Computed values

formula, system, method, remark, short lattice constant of the pseudocubic cell [Å], second-longest pseudocubic lattice parameter [Å], longest edge of the pseudocubic cell [Å]
monoclinic (P21/c) ZrO2 with La on 3.12% of the cation sites and H on 1.56% of the anion sites, "stress-free, one quasi-random Zr31LaO63H cell", DFT-PBEsol, not checked against measurements, 5.146, 5.222, 5.305
tetragonal (P42/nmc) Hf0.5Zr0.5O2 with Tb on 6.25% of the cation sites and compensating vacancies on 1.56% of the O sites, "stress-free, one quasi-random Hf15Zr15Tb2O63 cell", r2SCAN+rVV10, not checked against measurements, 5.083, 5.094, 5.170
"monoclinic Hf₀.₅Zr₀.₅O₂, space group P21/c, doped with praseodymium (12.5% of cation sites) and containing 3.12% compensating oxygen vacancies", "stress-free, one quasi-random Hf14Zr14Pr4O62 cell", r2SCAN+rVV10, not checked against measurements, 5.181, 5.249, 5.326
"Hf₀.₅Zr₀.₅O₂ + 12.5 at.% Y + 6.25 at.% Mo (cation basis), orthorhombic Pbca, antipolar", "stress-free, one quasi-random Hf13Zr13Y4Mo2O64 cell", DFT-PBEsol, not checked against measurements, 5.040, 5.086, 5.253